Computed values

Crystal & System & Functional & Remark & Result \\
\hline
wet-etch step in which HF and H₃O⁺ in water jointly break the Y-O bond of the Y₂O₃ cluster model Y(OH)₂(H₂O)-OY(OH)₂(H₂O) & explicit solvation by 3 extra waters, 1 molar etchant in preassociated form, bond from metal to entering group formed first & ωB97M-V/SMD//B3LYP-D4 & this method missed its lab check; the metal has fewer neighbors than in many solids, so may react far more easily than its film; the metal may hold too few waters; ωB97M-V's barriers on metals are below measured ones; forms with a further bridge, which can be much lower, were left out & lg(k/s⁻¹) per bond from Eyring theory at 25 °C and c(preassociated etchant) = 1 mol/L 5.3 \\
(111)-oriented polar orthorhombic HfO₂ (space group Pca2_1) between short-circuited (0001)-oriented ruthenium electrodes & 6 cation planes thick, hcp Ru strained to fit the film, abrupt single-domain model, polarization counted from cubic fluorite, with 1/2 O removed for each outermost cation at its top interface, at the top electrode & PBEsol with a finer k-mesh on r2SCAN+rVV10 geometries & the same calculation in r2SCAN+rVV10 missed its lab check; includes any change in the interface's bonding & switching-induced shift of the electron injection barrier (P away from minus toward the electrode) 0.08 eV \\
baddeleyite-type hafnium oxide & (Va_O + Zr_Hf) complex, charge -1, spin 1/2, on the O site with 4 Hf at a mean 2.20 Å, about C1 symmetry, nucleus: Hf with 7 O at 2.05 to 2.26 Å, 3.41 Å from the atom with the most spin & r2SCAN on HSE06 geometries & - & Voronoi atomic spin population ρ 0.004 electrons \\
amorphous ZrO2 between TiN(001) electrodes with 5.2 more O per nm² & Zr atom (bonded to 5 O at 2.05 to 2.18 Å and 1 N at 2.72 Å; 2.4 Å from the defect's centre; 2.7 Å into the amorphous ZrO2 from the electrode's outer plane) at an O vacancy (1.9 Å into the amorphous ZrO2 from the electrode's outer plane) in a stack & LAK ΔSCF on r2SCAN geometries & atoms' shifts narrowly missed their lab check; one small model of the interface; a lower structure may be missing; a final state screened by an electron from the metal, up to 1 eV under the poorly screened one; without the defect, a final state screened by an electron from the metal, up to 1 eV under the poorly screened one & Zr 3d core-level shift relative to the same atom in the defect-free structure -0.56 eV \\
interstitial Cl inside the layer in free-standing monolayer ZrNCl (β) & - & HSE06 & the same atoms are lower as another defect; its charges may be different centres; such values missed their lab check & (+/0) donor level above the valence band 1.72 eV; (+/0) donor level below the conduction band 1.17 eV; ε(+1/0) − E_vac -5.71 eV; (0/-) acceptor level above the valence band 2.63 eV; (0/-) acceptor level below the conduction band 0.26 eV; ε(0/-1) − E_vac -4.79 eV \\
pyridine adsorbed on bare β-Si3N4(10-10) & coverage 0.76 per nm², intact & r2SCAN+rVV10 & the gap nearly closes, so it's sensitive to the cell and method; a bond of the surface opens & E_def(surface) 0.50 eV; deformation energy of the adsorbate 0.08 eV; interaction energy between the deformed adsorbate and the deformed surface -3.31 eV; adsorption energy contribution from nonlocal vdW correlation -0.27 eV \\
the reaction COH* → OH* + C* on Ir(100) & - & harmonic transition-state theory on optB88-vdW//rev-vdW-DF2 & the same calculation in rev-vdW-DF2 missed its lab check on barriers & log10(kf/s⁻¹) at 200 °C -1.3; log10(kf/s⁻¹) at 300 °C 1.1; log10(kf/s⁻¹) at 400 °C 2.8; log10 kb (s⁻¹ per site, unit coverages) at 300 °C 0.0 \\
bare zinc-blende ZnS(110) & etch step CCl4(g) → CCl3 (near the surface, with no covalent bond to it) + Cl (on 1 Zn), where the CCl3 is held as a cation (CCl4 breaking its C-Cl bond), 1.22 nm² cell & RPBE//r2SCAN+rVV10 & not checked against measurements; the saddle may be that of another motion & activation energy from the adsorbed state 0.95 eV; energy of the transition state relative to the isolated reactants 1.35 eV; reverse activation energy 0.04 eV; effective barrier, defined as the largest rise from any state to a later state 1.35 eV \\